Simulation summary

At the DFT (r2SCAN) level, an O atom (bonded to 1 Ga and 3 Zn; 2.92 Å from the defect) at interstitial H (charge -1; as H on metal; nearest metals Zn at 1.6 Å, Zn at 1.6 Å, Zn at 2.6 Å, Zn at 2.8 Å and Zn at 3.5 Å) in non-crystalline Ga-Zn oxide of metal composition Ga:Zn = 1:2 (remark: not checked against measurements; a learned potential made the glass; usually not the lowest form at this charge; includes a lasting rearrangement of the glass; without the cell's charged background, about 0.2 eV higher per unit of positive charge; with the core hole its sign may differ) shows an initial-state contribution to the O 1s binding energy shift from the average over O atoms in the defect-free film of 0.10 eV and an initial-state O 1s core-level shift (CLS) from the same atom's binding energy in the pristine structure of 0.11 eV.
At the DFT (r2SCAN) level, an O atom (neighbours Ga at 1.90 Å (which has 4 O), Zn at 1.92 Å (4 O), Zn at 1.96 Å (4 O), In at 2.62 Å (5 O); 2.5 Å from the defect) at interstitial H (charge -1; as H on metal; nearest metals Zn at 1.7 Å, Ga at 1.7 Å, Zn at 2.7 Å, Ga at 3.2 Å and Ga at 3.2 Å) in InGaZnO$_4$ (amorphous) (remark: not checked against measurements; a learned potential made the glass; usually not the lowest form at this charge; without the cell's charged background, about 0.2 eV higher per unit of positive charge; with the core hole its sign may differ) shows an initial-state contribution to the O 1s binding energy shift from the average over O atoms in the defect-free film of -0.14 eV and an initial-state O 1s core-level shift (CLS) from the same atom's binding energy in the pristine structure of -0.85 eV.
At the DFT (r2SCAN) level, an O atom (neighbours Zn at 1.87 Å (which has 4 O), Zn at 1.89 Å (4 O), Zn at 1.89 Å (5 O); 1.98 Å from the defect) at an O vacancy (charge +2; the missing O was bonded to 1 Ga and 3 Zn; nearest metals Zn at 1.8 Å, Zn at 2.3 Å, Zn at 2.3 Å, Ga at 2.3 Å and Ga at 3.2 Å) in amorphous 1:1:4 indium-gallium-zinc oxide (remark: not checked against measurements; a learned potential made the glass; includes a lasting rearrangement of the glass; without the cell's charged background, about 0.2 eV higher per unit of positive charge; with the core hole its sign may differ) shows an initial-state contribution to the O 1s binding energy shift from the average over O atoms in the defect-free film of -0.69 eV and an initial-state O 1s core-level shift (CLS) from the same atom's binding energy in the pristine structure of -0.94 eV.
According to DFT (r2SCAN), an O atom (neighbours Ga at 1.84 Å (which has 5 O), Ga at 1.86 Å (4 O), Ga at 1.97 Å (6 O)) in Ga$_2$O$_3$ (amorphous) (defect-free quenched configuration #3) (remark: not checked against measurements; a learned potential made the glass) has an initial-state contribution to the O 1s binding energy shift from the average over O atoms in the defect-free film of -0.66 eV.
At the DFT (r2SCAN) level, an O atom (bonded to 1 In, 1 Ga and 1 Zn; 3.66 Å from the defect) at interstitial H (charge -1; as a hydroxyl; nearest metals Zn at 2.5 Å, Ga at 2.9 Å, In at 2.9 Å, Ga at 2.9 Å and In at 3.0 Å) in amorphous 3:1:2 indium-gallium-zinc oxide (remark: not checked against measurements; a learned potential made the glass; it may ionize in a larger cell; metals trap two of the electrons, and in HSE06 such forms are almost never as stable as charge +1; without the cell's charged background, about 0.2 eV higher per unit of positive charge; with the core hole its sign may differ) shows an initial-state contribution to the O 1s binding energy shift from the average over O atoms in the defect-free film of 0.16 eV and an initial-state O 1s core-level shift (CLS) from the same atom's binding energy in the pristine structure of 0.24 eV.
At the DFT (r2SCAN) level, an O atom (bonded to 3 In and 1 Zn; 3.83 Å from the defect) at interstitial H (charge +1; as a hydroxyl; nearest metals Ga at 2.4 Å, In at 2.5 Å, Zn at 2.6 Å, In at 2.6 Å and Zn at 3.0 Å) in amorphous 2:1:1 indium-gallium-zinc oxide (remark: not checked against measurements; a learned potential made the glass; without the cell's charged background, about 0.2 eV higher per unit of positive charge; with the core hole its sign may differ) shows an initial-state contribution to the O 1s binding energy shift from the average over O atoms in the defect-free film of -0.09 eV and an initial-state O 1s core-level shift (CLS) from the same atom's binding energy in the pristine structure of -0.04 eV.
According to DFT (r2SCAN), an O atom (bonded to 2 In and 1 Ga; 3.32 Å from the defect) at an O vacancy holding one H (charge +1; as H on metal; the missing O was bonded to 3 In and 1 Ga; nearest metals Ga at 2.1 Å, In at 2.2 Å, In at 2.3 Å, In at 2.6 Å and Zn at 3.6 Å) in amorphous 3:2:1 indium-gallium-zinc oxide (remark: not checked against measurements; a learned potential made the glass; without the cell's charged background, about 0.2 eV higher per unit of positive charge; with the core hole its sign may differ) has an initial-state contribution to the O 1s binding energy shift from the average over O atoms in the defect-free film of -0.34 eV and an initial-state O 1s core-level shift (CLS) from the same atom's binding energy in the pristine structure of 0.01 eV.
According to DFT (r2SCAN), an O atom (bonded to 1 In, 1 Ga and 2 Zn; 3.09 Å from the defect) at an O vacancy (charge +2; the missing O was bonded to 1 In and 2 Zn; nearest metals In at 2.3 Å, Zn at 2.6 Å, Zn at 2.9 Å, Zn at 2.9 Å and Zn at 3.1 Å) in amorphous 1:3:6 indium-gallium-zinc oxide (remark: not checked against measurements; a learned potential made the glass; without the cell's charged background, about 0.2 eV higher per unit of positive charge; with the core hole its sign may differ) has an initial-state contribution to the O 1s binding energy shift from the average over O atoms in the defect-free film of 0.35 eV and an initial-state O 1s core-level shift (CLS) from the same atom's binding energy in the pristine structure of 0.37 eV.
At the DFT (r2SCAN) level, an O atom (bonded to 1 Ga and 3 Zn; 2.28 Å from the defect) at interstitial H (charge +1; as a hydroxyl; nearest metals Ga at 2.5 Å, Ga at 2.5 Å, Zn at 2.5 Å, Zn at 2.5 Å and Ga at 2.6 Å) in non-crystalline Ga-Zn oxide of metal composition Ga:Zn = 5:1 (remark: not checked against measurements; a learned potential made the glass; includes a lasting rearrangement of the glass; without the cell's charged background, about 0.2 eV higher per unit of positive charge; with the core hole its sign may differ) shows an initial-state contribution to the O 1s binding energy shift from the average over O atoms in the defect-free film of 0.14 eV and an initial-state O 1s core-level shift (CLS) from the same atom's binding energy in the pristine structure of 0.05 eV.
At the DFT (r2SCAN) level, an O atom (bonded to 2 In and 1 Ga; 3.50 Å from the defect) at an O vacancy holding one H (charge -1; as H on metal; the missing O was bonded to 3 In and 1 Ga; nearest metals Ga at 1.3 Å, In at 1.7 Å, In at 2.6 Å, In at 2.6 Å and In at 3.7 Å) in amorphous In-Ga oxide (In:Ga = 3:1) (remark: not checked against measurements; a learned potential made the glass; metals trap two of the electrons, and in HSE06 such forms are almost never as stable as charge +1; without the cell's charged background, about 0.2 eV higher per unit of positive charge; with the core hole its sign may differ) shows an initial-state contribution to the O 1s binding energy shift from the average over O atoms in the defect-free film of -0.94 eV and an initial-state O 1s core-level shift (CLS) from the same atom's binding energy in the pristine structure of -0.26 eV.
At the DFT (r2SCAN) level, an O atom (of a hydroxyl; neighbours Zn at 2.10 Å (which has 4 O), In at 2.16 Å (6 O), In at 2.25 Å (6 O); H at 0.989 Å; 0.99 Å from the defect) at interstitial H (charge +1; as a hydroxyl; nearest metals Zn at 2.4 Å, Zn at 2.5 Å, Ga at 2.6 Å, In at 2.7 Å and In at 2.8 Å) in amorphous 4:2:3 indium-gallium-zinc oxide (remark: not checked against measurements; a learned potential made the glass; without the cell's charged background, about 0.2 eV higher per unit of positive charge; with the core hole its sign may differ) shows an initial-state contribution to the O 1s binding energy shift from the average over O atoms in the defect-free film of 0.65 eV and an initial-state O 1s core-level shift (CLS) from the same atom's binding energy in the pristine structure of 0.98 eV.
According to DFT (r2SCAN), an O atom (bonded to 2 In and 1 Zn; to 2 In and 2 Zn without the defect; 3.19 Å from the defect) at an O vacancy (charge +2; the missing O was bonded to 3 In and 1 Zn; nearest metals In at 2.3 Å, In at 2.3 Å, Zn at 2.6 Å, In at 2.6 Å and In at 3.7 Å) in amorphous In-Ga-Zn oxide (In:Ga:Zn = 5:1:3) (remark: not checked against measurements; a learned potential made the glass; without the cell's charged background, about 0.2 eV higher per unit of positive charge; with the core hole its sign may differ) has an initial-state contribution to the O 1s binding energy shift from the average over O atoms in the defect-free film of -0.27 eV and an initial-state O 1s core-level shift (CLS) from the same atom's binding energy in the pristine structure of -0.15 eV.
At the DFT (r2SCAN) level, an O atom (bonded to 2 In and 1 Ga; 2.84 Å from the defect) at an O vacancy holding two H (charge +2; as one H on metal and a hydroxyl; the missing O was bonded to 1 In and 2 Ga; nearest metals Ga at 1.8 Å, Ga at 1.9 Å, In at 2.4 Å, Ga at 3.4 Å and In at 3.8 Å) in non-crystalline In-Ga oxide of metal composition In:Ga = 1:1 (remark: not checked against measurements; a learned potential made the glass; without the cell's charged background, about 0.2 eV higher per unit of positive charge; with the core hole its sign may differ) shows an initial-state contribution to the O 1s binding energy shift from the average over O atoms in the defect-free film of 0.36 eV and an initial-state O 1s core-level shift (CLS) from the same atom's binding energy in the pristine structure of 0.31 eV.
At the DFT (r2SCAN) level, an O atom (bonded to 1 In and 3 Zn; 2.68 Å from the defect) at interstitial H (charge +1; as a hydroxyl; nearest metals Zn at 2.4 Å, Zn at 2.5 Å, Zn at 2.6 Å, Zn at 2.6 Å and Zn at 2.7 Å) in non-crystalline In-Zn oxide of metal composition In:Zn = 1:5 (remark: not checked against measurements; a learned potential made the glass; includes a lasting rearrangement of the glass; without the cell's charged background, about 0.2 eV higher per unit of positive charge; with the core hole its sign may differ) shows an initial-state contribution to the O 1s binding energy shift from the average over O atoms in the defect-free film of -0.58 eV and an initial-state O 1s core-level shift (CLS) from the same atom's binding energy in the pristine structure of -0.32 eV.
According to DFT (r2SCAN), an O atom (bonded to 2 In and 1 Zn; to 1 In, 1 Ga and 1 Zn without the defect; 2.05 Å from the defect) at an O vacancy holding one H (charge -1; as H on metal; the missing O was bonded to 1 In, 1 Ga and 1 Zn; nearest metals In at 1.7 Å, In at 2.0 Å, In at 2.3 Å, Zn at 2.3 Å and Zn at 3.7 Å) in amorphous 5:1:6 indium-gallium-zinc oxide (remark: not checked against measurements; a learned potential made the glass; the structure isn't a minimum in HSE06; metals trap two of the electrons, and in HSE06 such forms are almost never as stable as charge +1; without the cell's charged background, about 0.2 eV higher per unit of positive charge; with the core hole its sign may differ) has an initial-state contribution to the O 1s binding energy shift from the average over O atoms in the defect-free film of 0.01 eV and an initial-state O 1s core-level shift (CLS) from the same atom's binding energy in the pristine structure of 0.28 eV.
At the DFT (r2SCAN) level, an O atom (bonded to 4 In; 3.28 Å from the defect) at an O vacancy holding one H (charge -1; as H on metal; the missing O was bonded to 3 In; nearest metals In at 1.4 Å, In at 1.9 Å, In at 2.3 Å, In at 3.1 Å and In at 3.8 Å) in In$_2$O$_3$ (amorphous) (remark: not checked against measurements; a learned potential made the glass; metals trap two of the electrons, and in HSE06 such forms are almost never as stable as charge +1; without the cell's charged background, about 0.2 eV higher per unit of positive charge; with the core hole its sign may differ) shows an initial-state contribution to the O 1s binding energy shift from the average over O atoms in the defect-free film of -0.40 eV and an initial-state O 1s core-level shift (CLS) from the same atom's binding energy in the pristine structure of -0.04 eV.
At the DFT (r2SCAN) level, an O atom (bonded to 2 In and 1 Ga; 3.22 Å from the defect) at interstitial H (charge +1; as a hydroxyl; nearest metals In at 2.5 Å, In at 2.7 Å, Zn at 2.7 Å, In at 2.9 Å and In at 3.1 Å) in amorphous 10:1:1 indium-gallium-zinc oxide (remark: not checked against measurements; a learned potential made the glass; without the cell's charged background, about 0.2 eV higher per unit of positive charge; with the core hole its sign may differ) shows an initial-state contribution to the O 1s binding energy shift from the average over O atoms in the defect-free film of -0.07 eV and an initial-state O 1s core-level shift (CLS) from the same atom's binding energy in the pristine structure of 0.03 eV.
At the DFT (r2SCAN) level, an O atom (neighbours Zn at 1.96 Å (which has 4 O), In at 2.03 Å (5 O), In at 2.13 Å (5 O); 2.53 Å from the defect) at an O vacancy (charge +2; the missing O was bonded to 4 In; nearest metals In at 2.1 Å, In at 2.3 Å, In at 2.6 Å, In at 2.7 Å and Zn at 3.0 Å) in non-crystalline In-Zn oxide of metal composition In:Zn = 1:1 (remark: not checked against measurements; a learned potential made the glass; includes a lasting rearrangement of the glass; without the cell's charged background, about 0.2 eV higher per unit of positive charge; with the core hole its sign may differ) shows an initial-state contribution to the O 1s binding energy shift from the average over O atoms in the defect-free film of 0.11 eV and an initial-state O 1s core-level shift (CLS) from the same atom's binding energy in the pristine structure of -0.31 eV.
At the DFT (r2SCAN) level, an O atom (bonded to 1 In and 2 Ga; 3.35 Å from the defect) at an O vacancy (charge +2; the missing O was bonded to 3 Ga; nearest metals Ga at 2.5 Å, Ga at 2.7 Å, Ga at 3.3 Å, Zn at 3.3 Å and Zn at 3.4 Å) in amorphous 1:2:1 indium-gallium-zinc oxide (remark: not checked against measurements; a learned potential made the glass; includes a lasting rearrangement of the glass; without the cell's charged background, about 0.2 eV higher per unit of positive charge; with the core hole its sign may differ) shows an initial-state contribution to the O 1s binding energy shift from the average over O atoms in the defect-free film of 0.28 eV and an initial-state O 1s core-level shift (CLS) from the same atom's binding energy in the pristine structure of 0.26 eV.
According to DFT (r2SCAN), an O atom (bonded to 1 In and 3 Zn; 3.14 Å from the defect) at an O vacancy holding one H (charge +1; as H on metal; the missing O was bonded to 4 Zn; nearest metals Zn at 1.7 Å, Zn at 2.0 Å, Zn at 2.4 Å, Zn at 2.6 Å and Zn at 3.4 Å) in non-crystalline In-Zn oxide of metal composition In:Zn = 1:3 (remark: not checked against measurements; a learned potential made the glass; includes a lasting rearrangement of the glass; without the cell's charged background, about 0.2 eV higher per unit of positive charge; with the core hole its sign may differ) has an initial-state contribution to the O 1s binding energy shift from the average over O atoms in the defect-free film of 0.33 eV and an initial-state O 1s core-level shift (CLS) from the same atom's binding energy in the pristine structure of 0.07 eV.
According to DFT (r2SCAN), an O atom (bonded to 3 In and 2 Zn; to 2 In and 2 Zn without the defect; 3.06 Å from the defect) at an O vacancy (charge 0; the missing O was bonded to 2 In and 3 Zn; nearest metals Zn at 2.0 Å, In at 2.0 Å, Zn at 2.1 Å, In at 2.2 Å and Zn at 2.5 Å) in non-crystalline In-Zn oxide of metal composition In:Zn = 1:2 (remark: not checked against measurements; a learned potential made the glass; it may ionize in a larger cell; with the core hole its sign may differ) has an initial-state contribution to the O 1s binding energy shift from the average over O atoms in the defect-free film of -0.23 eV and an initial-state O 1s core-level shift (CLS) from the same atom's binding energy in the pristine structure of -0.02 eV.
According to DFT (r2SCAN), an O atom (bonded to 3 In and 1 Ga; 2.87 Å from the defect) at interstitial H (charge -1; as H on metal; nearest metals In at 1.8 Å, Ga at 1.9 Å, Ga at 3.2 Å, In at 3.3 Å and Ga at 3.7 Å) in non-crystalline In-Ga oxide of metal composition In:Ga = 1:2 (remark: not checked against measurements; a learned potential made the glass; usually not the lowest form at this charge; without the cell's charged background, about 0.2 eV higher per unit of positive charge; with the core hole its sign may differ) has an initial-state contribution to the O 1s binding energy shift from the average over O atoms in the defect-free film of 0.14 eV and an initial-state O 1s core-level shift (CLS) from the same atom's binding energy in the pristine structure of -0.21 eV.
At the DFT (r2SCAN) level, an O atom (bonded to 1 In, 1 Ga and 1 Zn; 3.29 Å from the defect) at interstitial H (charge -1; as H on metal; nearest metals Ga at 1.6 Å, Zn at 1.7 Å, Ga at 2.5 Å, Ga at 3.0 Å and In at 3.0 Å) in amorphous In-Ga-Zn oxide (In:Ga:Zn = 2:3:1) (remark: not checked against measurements; a learned potential made the glass; usually not the lowest form at this charge; includes a lasting rearrangement of the glass; without the cell's charged background, about 0.2 eV higher per unit of positive charge; with the core hole its sign may differ) shows an initial-state contribution to the O 1s binding energy shift from the average over O atoms in the defect-free film of -0.62 eV and an initial-state O 1s core-level shift (CLS) from the same atom's binding energy in the pristine structure of -0.05 eV.
According to DFT (r2SCAN), an O atom (bonded to 3 In and 1 Zn; 2.99 Å from the defect) at an O vacancy holding one H (charge -1; as H on metal; the missing O was bonded to 3 In; nearest metals In at 1.5 Å, In at 2.1 Å, In at 2.4 Å, Zn at 2.4 Å and In at 3.6 Å) in amorphous In-Zn oxide (In:Zn = 2:1) (remark: not checked against measurements; a learned potential made the glass; it may ionize in a larger cell; metals trap two of the electrons, and in HSE06 such forms are almost never as stable as charge +1; includes a lasting rearrangement of the glass; without the cell's charged background, about 0.2 eV higher per unit of positive charge; with the core hole its sign may differ) has an initial-state contribution to the O 1s binding energy shift from the average over O atoms in the defect-free film of 0.18 eV and an initial-state O 1s core-level shift (CLS) from the same atom's binding energy in the pristine structure of -0.06 eV.